Computed values

r2SCAN+U+rVV10 run on Mn2Rb3Cl7 (space group I4/mmm, no. 139), point defect Vac_Cl⁰, site 8g at 0 0.5 0.09, Cl-rich finished: E_form = 4.49 eV
DFT (r2SCAN) run on La3Ni4Ge4 (space group Immm), neutral La vacancy, site 4j at 0.5 0 0.35, La-rich finished: E_form = 4.43 eV
DFT (r2SCAN) run on IrMo2Ti8 (space group C2/m, no. 12), point defect Vac_Ti⁰, site 4i at 0.36 0 0.77, Ti-rich finished: E_form = 1.60 eV
DFT (r2SCAN) run on Ca2PO3N (space group Pnma, no. 62), point defect Vac_O⁰, site 4c at 0.49 0.25 0.55, O-rich finished: E_form = 5.22 eV
DFT (r2SCAN) run on Ga5Au3Sr2 (space group Ibam, no. 72), point defect Vac_Sr⁰, Sr-rich finished: E_form = 3.54 eV
DFT (r2SCAN) run on ScGe2 (space group Cmcm, no. 63), point defect Vac_Sc⁰, Sc-rich finished: E_form = 3.93 eV
r2SCAN+U run on AlMnCa2O5 (space group Ima2, no. 46), point defect Vac_Ca⁰, Ca-rich finished: E_form = 6.54 eV
DFT (r2SCAN) run on Cu2S (space group P43212), neutral S vacancy, S-rich finished: E_form = 1.91 eV
DFT (r2SCAN) run on Mn5Si3-type Zr5Si3 (space group P63/mcm), neutral Zr vacancy, site 4d at 1/3 2/3 0, Zr-rich finished: E_form = 2.87 eV
DFT (r2SCAN) run on Ta6S (space group C2/c, no. 15), point defect Vac_S⁰, S-rich finished: E_form = 3.48 eV
DFT (r2SCAN) run on NaGeTaO5 (space group C2/c, no. 15), point defect Vac_Ta⁰, Ta-rich finished: E_form = 17.14 eV
DFT (r2SCAN) run on cubic ZrOS, point defect Vac_S⁰, S-rich finished: E_form = 3.94 eV
DFT (r2SCAN) run on Ba3SrBiO6 (space group R-3), neutral Sr vacancy, Sr-rich finished: E_form = 3.90 eV
DFT (r2SCAN) run on Fe3MnB4 (space group Pm, no. 6), point defect Vac_Mn⁰, Mn-rich finished: E_form = 2.25 eV
DFT (r2SCAN) run on Tm5Si2Sb2 (space group Cmce, no. 64), point defect Vac_Tm⁰, site 4a at 0 0 0, Tm-rich finished: E_form = 1.78 eV
DFT (r2SCAN) run on Rh3Cr (space group Pm-3m, no. 221), point defect Vac_Cr⁰, Cr-rich finished: E_form = 2.35 eV